Calculated properties

* Co at the Cu(111)/B1-TaN(111) CSL interface (Ta termination), A = 0.72 nm² per solute, coincidence lattice of 13:9 surface meshes, azimuthal rotation 13.9°, TaN strained by -2.3% and -2.3%: DFT (PBEsol) (remark: the same calculation in r2SCAN missed its lab check; an idealized interface, with no sites tried inside the TaN; the partner has distorted; the conductor would break within itself first) Rice-Wang change in the work of separation per solute atom (negative if embrittling) (solute on the TaN fracture surface) 0.10 eV
* gas-phase dissociative ionization e⁻ + TaF4(NHtBu) → TaF3(NHtBu) + F⁺ + 2 e⁻: PBE0-D3(BJ)//ωB97X-D3(BJ) (remark: not checked against measurements) thermochemical threshold energy at 0 K 23.45 eV
* clean Mo(110), MoO2Cl2 adsorbed on a full inhibitor layer of 3-hexyne (bound by hexyne → C6H9* + ½ H2; 3.3 per nm²), less one molecule per cell,, A = 1.54 nm² per cell: transition-state theory on rev-vdW-DF2//r2SCAN+rVV10 (remark: not checked against measurements; with estimated vibrations) Arrhenius activation energy of molecular desorption (400 °C) 3.98 eV, log10 of the rate constant of molecular desorption in s⁻¹ (250 °C) -20.2, log10 of the rate constant of molecular desorption in s⁻¹ (400 °C) -11.6, log10 of the rate constant of molecular desorption in s⁻¹ (550 °C) -6.2
* HI on the Co/Si-terminated (100) surface of CoSi: r2SCAN+rVV10//rev-vdW-DF2 (remark: the same calculation in rev-vdW-DF2 missed its lab check on binding energies; the slab's lower magnetic state isn't used) harmonic free energy of adsorption at 10 Pa (200 °C) 0.22 eV, harmonic free energy of adsorption at 10 Pa (300 °C) 0.44 eV, harmonic free energy of adsorption at 10 Pa (400 °C) 0.65 eV
* F at an interstitial site in amorphous In-Ga-Zn oxide (In:Ga:Zn = 3:2:1 at. ratio), site where it relaxes to a fluoride ion in charge state -1, F coordinated to two In atoms at 2.15 and 2.27 Å, EF at the CBM, relative to ½F₂: DD-PBE0 (remark: a learned potential made the glass; not checked against measurements; one site in one model) formation energy (charge -1) -3.50 eV
* aluminium [Fm-3m], suspended (100)-oriented film, 2.99 nm in thickness,, 15-atomic-layer film with current flowing along [001] at 300 K: r2SCAN meta-GGA (remark: not checked against measurements) ballistic conductance per width 51.6 G₀/nm, ballistic conductance per cross-sectional area 1.34 ×10¹⁵ S/m², ratio to the bulk's ballistic conductance per area 0.905, ratio to the bulk's conductivity (at the same constant relaxation time) 0.870
* amorphous InGaZnO4 (cooled at 3 K/ps), O atom (bonded to 1 In, 1 Ga and 1 Zn at 1.87 to 2.06 Å), defect-free, quenched sample 3: r2SCAN with semicore states (remark: such values missed their lab check; a learned potential made the glass) quadrupole coupling C_Q of ¹⁷O 4.36 MHz
* MgO [Fm-3m], C on O's site, charge +3, spin 1/2, about Cs symmetry, nucleus: O with 6 Mg at 2.07 to 2.15 Å, 2.48 Å from the atom with the most spin: r2SCAN on HSE06 geometries (remark: this charge is never the stable one) quadrupole coupling eQVzz/h of ¹⁷O 0.74 MHz, net spin on the atom (in its Voronoi cell) 0.059 electrons
* the aqueous oxidation of the Si-Si bond of SiH2(OH)-SiH2SiH3 (a cluster model of silicon) by peracetic acid, 3 further explicit waters, etchant at 1 mol/L, multistep oxidation: r2SCAN-D4/SMD//B3LYP-D4 (remark: this method missed its lab check) Gibbs energy of the reactant complex relative to the separated reactants (25 °C) 16.3 kJ/mol, Gibbs energy of the first transition state relative to the separated reactants (Si-O forms and 3 H transfers, 25 °C) 58.9 kJ/mol, Gibbs energy of the intermediate relative to the separated reactants (adduct, 25 °C) 60.3 kJ/mol, Gibbs energy of the second transition state relative to the separated reactants (Si-O forms, Si-Si breaks and O-O breaks, 25 °C) 44.9 kJ/mol, Gibbs energy of the product complex relative to the separated reactants (25 °C) -497.3 kJ/mol
* free pair of neutral krypton and niobium atoms, zero of energy at infinitely separated atoms, lowest electronic state obtained: scalar-relativistic CCSD(T) (remark: not checked against measurements) interaction energy (1.5 Å apart) 27.93 eV, interaction energy (1.6 Å apart) 19.11 eV, interaction energy (1.8 Å apart) 8.927 eV, interaction energy (2 Å apart) 3.868 eV, interaction energy (2.2 Å apart) 1.535 eV, interaction energy (2.4 Å apart) 0.525 eV
* a-InGaZnO (In:Ga:Zn = 4:2:3) with one O atom replaced by Cl, relative to half a molecule each of Cl₂ and O₂, electron chemical potential at the CBM, O site with original nearest neighbours Ga at 1.89, 1.92 Å and In at 2.29, 2.30 Å: r2SCAN meta-GGA (remark: a learned potential made the glass; not checked against measurements; one site in one model) formation energy (charge +1) 2.08 eV
* an isolated pair of neutral He and Lu atoms, lowest electronic state found: scalar-relativistic r2SCAN highest occupied orbital energy (2.4 Å apart) -2.70 eV, highest occupied orbital energy (2.6 Å apart) -2.66 eV, highest occupied orbital energy (2.8 Å apart) -2.63 eV, highest occupied orbital energy (3 Å apart) -2.61 eV, highest occupied orbital energy (3.25 Å apart) -2.61 eV
* 4H-carborundum, nearest-neighbor V_C–V_C pair, first defect on the hexagonal (h) and second on the cubic (k) C site, net magnetic moment 0 μB when the charge is +2 and 1 μB when it is +1: HSE06 + one-dimensional multiphonon theory (remark: from an extrapolated curve; other routes probably dominate; such values missed their lab check badly, and real capture can be far faster) direct multiphonon capture cross-section at 300 K (electron capture at charge +2) 1.1e-20 cm², direct multiphonon capture cross-section at 150 K (electron capture at charge +2) 4.9e-21 cm², direct multiphonon capture cross-section at 450 K (electron capture at charge +2) 4e-20 cm², direct multiphonon capture coefficient at 300 K (electron capture at charge +2) 2.1e-13 cm³/s, activation energy of the capture cross-section near 300 K (electron capture at charge +2) 0.06 eV
* nickel monosilicide [Pnma], MnP-type, b < a < c, uniaxial compression along [001], all other stress components relaxed: r2SCAN meta-GGA transverse strain (perpendicular to the load and to [100], at 0.8% compressive strain) 0.6 %, transverse strain (perpendicular to the load and to [100], at 2% compressive strain) 1.4 %, transverse strain (perpendicular to the load and to [100], at 4% compressive strain) 2.8 %, transverse strain (perpendicular to the load and to [100], at 6% compressive strain) 4.1 %, transverse strain (perpendicular to the load and to [100], at 8% compressive strain) 5.7 %, transverse strain (perpendicular to the load and to [100], at 9% compressive strain) 6.6 %
* O vacancy in amorphous In–Ga–Zn–O with a cation ratio In:Ga:Zn of 10:1:1, O-site average, CN(O–In) = 4: r2SCAN meta-GGA (remark: a learned potential made the glass; not checked against measurements) energy relative to the average O site (charge +2) -0.03 eV
* amorphous HfO2 with 6.7 OH per nm², HfCl4 adsorbed on a full inhibitor layer of hexanethiol (bound by HexSH + OH* → C6H13S* + H2O; 4.2 per nm²), 1.19 nm² cell: ωB97M-V//r2SCAN+rVV10 (remark: not checked against measurements; includes a rearrangement of the surface; one patch of a glass that a learned potential made; the adsorbed precursor has a lower state, perhaps behind a barrier) molecular adsorption energy (negative if bound) -1.00 eV
* [Hf(NO₃)(OH)₃(H₂O)₃] (solvent: water), capped octahedral, singlet, ligand bound by 1 O; ligand, in any protonation state: nitrate: B3LYP-D4/C-PCM with 12 explicit outer waters mean bond length from Hf to the ligand's O 2.324 Å, mean bond length from Hf to hydroxide 2.059 Å, mean bond length from Hf to water 2.289 Å, number of hydrogen bonds donated to the outer waters 8, number of hydrogen bonds accepted from the outer waters 8
* *CH₃CH₂I → *CH₂CH₂I + *H on CH₃*-precovered Ru(0001), 5.9 CH₃* nm⁻², in-plane cell area 1.02 nm²: optB88-vdW//rev-vdW-DF2 (remark: the same calculation in rev-vdW-DF2 missed its lab check on clean surfaces' barriers; an adsorbed state may be short-lived; the saddle is mainly another motion than the bond's breaking; further bonds break past the saddle; the top lies below the separated reactants or products) reverse activation barrier from the separately adsorbed products -0.27 eV
* substitutional Ag on Si sites at the (112)[1-10] symmetric tilt grain boundary of C11b-MoSi₂, Γ = 1/0.82 atoms/nm²: RPBE (remark: not checked against measurements; a lower, rearranged form isn't counted) Rice-Wang change in the work of separation per solute atom (negative if embrittling) (solute at its most stable site on either fracture surface) -1.08 eV
* one H2 molecule on free-standing graphene with a six-atom hole (one ring) whose 6 rim atoms are replaced by O: rev-vdW-DF2 on r2SCAN+rVV10 geometries (remark: r2SCAN+rVV10 missed its lab check on the few such cases measured) adsorption energy (in its physisorption well, negative if bound) -0.066 eV
* stepped Si(001)-(2×1) with rebonded SB steps, H-terminated except at the reaction site, reaction GeCl4(g) → GeCl3* + Cl* (dissociative adsorption) at two neighbouring rebonded atoms at a step's foot (bare Si and bare Si), A = 4.73 nm² per surface cell: transition-state theory on RPBE//r2SCAN+rVV10 (remark: r2SCAN+rVV10 missed its lab check on barriers; a lower path may exist) log10 of the rate of crossing the barrier in s⁻¹ (from the gas at 1 Torr, per free site, 400 °C) -2.7, log10 of the rate of crossing the barrier in s⁻¹ (from the gas at 1 Torr, per free site, 600 °C) -1.6, log10 of the rate of crossing the barrier in s⁻¹ (from the gas at 1 Torr, per free site, 800 °C) -0.9, log10 of the rate of crossing the barrier in s⁻¹ (from the gas at 1 Torr, per free site, 1000 °C) -0.4
* LaSi2 [I41/amd], 0.2 at.% excess Si: r2SCAN + transition-state theory with r2SCAN vibrations (remark: this method missed its lab check on diffusion in compounds; leaves out a mechanism that could be faster; a lower path may exist) Arrhenius activation energy at 300 °C of the net-transport (not tracer) diffusivity of La (in the basal plane) 2.97 eV, log10 of the net-transport (not tracer) diffusivity of La in cm²/s at 100 °C (in the basal plane) -42.4, log10 of the net-transport (not tracer) diffusivity of La in cm²/s at 300 °C (in the basal plane) -28.3, log10 of the net-transport (not tracer) diffusivity of La in cm²/s at 400 °C (in the basal plane) -24.5, prefactor of the net-transport (not tracer) diffusivity of La (in the basal plane) 0.006 cm²/s, activation volume of the net-transport (not tracer) diffusivity of La (in the basal plane) 1.51 atomic volumes
* α-cristobalite SiO₂(101) surface with 4.9 single silanol groups per nm², N atom (in C16H41N4Nb; bonded to H, 2 C and Nb; donating an H bond to O; N-C 1.49 Å, N-Nb 2.38 Å) of reacted Nb(NtBu)(NEt2)3 (turned into C16H41N4Nb (with H2 from the slab, on O)), coverage = 0.61/nm2: PBEsol ΔSCF on r2SCAN+rVV10 geometries (remark: not checked against measurements; other products may be lower) core-level N 1s binding-energy shift (relative to N bonded to 2 C and Nb in gaseous Nb(NtBu)(NEt2)3) 2.54 eV
* gas-phase oxidative addition of SiH₂Cl₂ to Mo(CO)₅ to form MoH(SiHCl₂)(CO)₅: PBE0-D3(BJ)//ωB97X-D3(BJ) (ωB97X-V for some structures) (remark: the same calculation in ωB97M-V missed its lab check on activation energies) activation enthalpy at 298 K (from separated reactants, singlet path) -74.0 kJ/mol
* oxygen vacancy (V_O) in amorphous gallium zinc oxide with Ga:Zn = 5:1, 174-atom supercell, sample 2: r2SCAN meta-GGA (remark: a learned potential made the glass; not checked against measurements) mean energy over all O sites, relative to the most stable form found (charge +2, each only locally relaxed) 1.89 eV, standard deviation of the energy over all O sites (charge +2, each only locally relaxed) 0.77 eV
* β-Si3N4(0001) with 6.0 NH2 and 6.0 NH per nm², etch step (*N)Si(OH)3 + H2O(g) → *NH + Si(OH)4(g) (H2O breaking the last Si-N back bond; once the site has reacted with 2 H2O), 1.50 nm² cell: r2SCAN+rVV10 length of the new N-H bond in the product 1.01 Å
* the gas-phase dissociative ionization e⁻ + Ru(CO)(N2) → Ru(N2)⁺ + CO + 2 e⁻: ωB97M-V//ωB97X-D3(BJ) (remark: not checked against measurements) thermochemical threshold energy at 0 K 8.89 eV
* the reaction PFO* → PF* + O* on Rh(211): r2SCAN+rVV10//rev-vdW-DF2 (remark: not checked against measurements; the slab's lower magnetic state isn't used) reaction energy (each species adsorbed separately) -0.46 eV
* a-Al₂O₃/a-InGaZnO₄ interface with a nearby oxygen vacancy, 1.5 Å from interface 1 in a-InGaZnO₄, coordinated by 1 Ga and 2 In: r2SCAN meta-GGA (remark: one site in one model; a nearby site is lower; a lower state of another sort isn't counted; the carrier is trapped on other atoms nearby; a lower structure may be missing; the same calculation in HSE06 missed its lab check) effective correlation energy U (charge +1) -0.14 eV
* SrZrO₃ in its perovskite form, P-1 film in (110) orientation, strained 0% along both in-plane directions, a ≤ b in the pseudocubic basis: DFT-LDA (remark: the same calculation in r2SCAN+rVV10 missed its lab check; r2SCAN+rVV10 missed a lab check of how strain shifts anatase's soft mode) soft-mode frequency along a 117 cm-1, soft-mode frequency along b 153 cm-1, soft-mode frequency along c 153 cm-1, soft-mode share of the ionic permittivity along a 0.36, soft-mode share of the ionic permittivity along b 0.15, soft-mode share of the ionic permittivity along c 0.14
* free pair of neutral potassium and nickel atoms, zero of energy at infinitely separated atoms, lowest electronic state obtained: scalar-relativistic Hartree-Fock (remark: not checked against measurements) interaction energy (0.2 Å apart) 10003.4 eV, interaction energy (0.25 Å apart) 6202.3 eV, interaction energy (0.3 Å apart) 3986.8 eV, interaction energy (0.35 Å apart) 2673.3 eV, interaction energy (0.4 Å apart) 1873.2 eV, interaction energy (0.45 Å apart) 1366.0 eV
* monoclinic (P21/c) HfO2 with Er on 6.25% of the cation sites and compensating vacancies on 1.56% of the O sites, stress-free, one quasi-random Hf30Er2O63 cell: DFT (PBEsol) (remark: not checked against measurements) energy relative to the polar Pca21 phase -51.6 meV per formula unit